First-principles data

PBE+D3(BJ) run on HfZrS2Se2 (P3m1, no. 156), substitutional As impurity at the S site (As(S)) (next to 3 Hf), 1 out of 8 finished: ΔE_sub = 2.63 eV
PBE run on TiSi4C5 (R3m, no. 160), substitutional P impurity at the C site (P(C)) (site 2 of 5), 1 out of 20 finished: ΔE_sub = 1.40 eV
r2SCAN run on Pb6S3SeTe2 (P2/m, no. 10), substitutional Sb impurity at the Pb site (Sb(Pb)) (next to 4 S and 2 Te), 1 out of 12 (remark: doubtful: it includes the strain energy of another functional's geometry) finished: ΔE_sub = 1.72 eV
PBE run on YAl3In2N6 (P3m1, no. 156), substitutional O impurity at the N site (O(N)) (site 1 of 6), 1 out of 24 (remark: doubtful: it includes the strain energy of another functional's geometry) finished: ΔE_sub = -2.27 eV
r2SCAN run on orthorhombic RuB2, substitutional Au impurity at the Ru site (Au(Ru)), 1 out of 8 finished: ΔE_sub = 4.58 eV
r2SCAN+rVV10 run on MnNiP (P-62m, no. 189), substitutional S impurity at the P site (S(P)) (next to 6 Mn and 3 Ni), 1 out of 9 (remark: doubtful: it includes the strain energy of another functional's geometry) finished: ΔE_sub = 0.79 eV
r2SCAN run on YRu3B2 (Cmmm), Zr substituting for Y, under -1.6% of biaxial strain in the (10-10) plane, 1 in 6 finished: ΔE_sub = -0.12 eV
PET-OMat-S (machine-learned potential) run on Co3NiSi8 (Pmmm), As substituting for Si (next to 4 Co), 1 in 16 finished: ΔE_sub = 0.79 eV
optB88-vdW run on W2MoCrN4 (Cm, no. 8), substitutional C impurity at the N site (C(N)) (next to 3 Cr and 3 W), 1 out of 12 (remark: doubtful: it includes the strain energy of another functional's geometry) finished: ΔE_sub = 0.83 eV
optB86b-vdW run on Ge3Si2C (Cm, no. 8), substitutional Ga impurity at the Ge site (Ga(Ge)) (next to 1 C), 1 out of 18 (remark: doubtful: it includes the strain energy of another functional's geometry) finished: ΔE_sub = -0.34 eV
SevenNet-l3i5 (machine-learned potential) run on InGa2P2As (P3m1), S substituting for P (next to 4 Ga), 1 in 8 finished: ΔE_sub = -0.33 eV
SCAN run on TiMoN2 (P-6, no. 174), substitutional Bi impurity at the Mo site (Bi(Mo)) (site 1 of 3), 1 out of 9 (remark: doubtful: it includes the strain energy of another functional's geometry) finished: ΔE_sub = 5.88 eV
PBE run on AgIn (P-6m2, no. 187), substitutional Au impurity at the Ag site (Au(Ag)), 1 out of 18 finished: ΔE_sub = -0.24 eV
PBE run on GaAlNP (Pmm2), Si substituting for P, 1 in 8 finished: ΔE_sub = 2.29 eV
PBE+D3 run on Zn4TeSe3 (P-43m), P substituting for Te, 1 in 4 (remark: doubtful: it includes the strain energy of another functional's geometry) finished: ΔE_sub = 0.91 eV
rev-vdW-DF2 run on TaWS4 (P-3m1, no. 164), substitutional Br impurity at the S site (Br(S)) (site 4 of 4), 1 out of 24 finished: ΔE_sub = -0.02 eV
PET-OMAD-S (machine-learned potential) run on CdZn5S6 (P3m1), Br substituting for S (site 1 of 6), 1 in 18 finished: ΔE_sub = 0.93 eV
PBEsol+D3(BJ) run on CsCd4As3 (P4/mmm, no. 123), substitutional Sr impurity at the Cs site (Sr(Cs)), 1 out of 4 (remark: doubtful: it includes the strain energy of another functional's geometry) finished: ΔE_sub = -0.20 eV
LDA run on NbWSSe3 (P3m1, no. 156), substitutional Bi impurity at the Se site (Bi(Se)) (site 1 of 3), 1 out of 12 (remark: doubtful: it includes the strain energy of another functional's geometry) finished: ΔE_sub = 1.50 eV
SevenNet-l3i5 (machine-learned potential) run on K2Sn2O3 (I213), In substituting for Sn, 1 in 8 finished: ΔE_sub = 0.39 eV
PBE+D3(BJ) run on Sn3PtS6Se2 (P1, no. 1), substitutional I impurity at the Se site (I(Se)) (next to 1 Pt and 2 Sn), 1 out of 4 finished: ΔE_sub = 0.31 eV
PBEsol run on GeSi4C (P3m1, no. 156), substitutional P impurity at the Ge site (P(Ge)), 1 out of 4 finished: ΔE_sub = 0.99 eV
PBEsol run on Al3P2As (P3m1, no. 156), substitutional Ga impurity at the Al site (Ga(Al)) (next to 4 P), 1 out of 12 finished: ΔE_sub = 0.37 eV
PBE run on NiSi2 (Fm-3m), Ge substituting for Si, 1 in 16 finished: ΔE_sub = 0.45 eV
PBE run on cubic CdTe, substitutional In impurity at the Cd site (In(Cd)), 1 out of 16 finished: ΔE_sub = 0.91 eV
SevenNet-0 (machine-learned potential) run on ZrTiSe2S2 (P3m1, no. 156), substitutional I impurity at the S site (I(S)) (site 3 of 4), 1 out of 12 (remark: doubtful: it includes the strain energy of another functional's geometry) finished: ΔE_sub = 0.14 eV
MACE-MPA-0 (machine-learned potential) run on alpha-Ta, W at a substitutional site (W(Ta)), 1 out of 32 finished: ΔE_sub = -0.18 eV
WC run on Ga (Cmce), Hg substituting for Ga, 1 in 32 (remark: doubtful: it includes the strain energy of another functional's geometry) finished: ΔE_sub = -0.12 eV
MACE-MPA-0 (machine-learned potential) run on YScGaN3 (P3m1, no. 156), substitutional Cd impurity at the Ga site (Cd(Ga)), 1 out of 4 finished: ΔE_sub = 1.76 eV
MACE-MPA-0 (machine-learned potential) run on ZnSnO3 (R3c, no. 161), substitutional Ga impurity at the Zn site (Ga(Zn)), 1 out of 8 finished: ΔE_sub = -0.75 eV
RPBE run on Ti3MoSi4 (Pmmm, no. 47), substitutional Nb impurity at the Mo site (Nb(Mo)), ε_biaxial = -1.5%, strain plane (010) in the ordered-cell basis, doping level 1/4 (remark: doubtful: it includes the strain energy of another functional's geometry) finished: ΔE_sub = -0.28 eV
PBEsol run on In2Ga3AlSb6 (Pmm2, no. 25), substitutional Te impurity at the Sb site (Te(Sb)) (site 2 of 4), 1 out of 12 (remark: doubtful) finished: ΔE_sub = 0.01 eV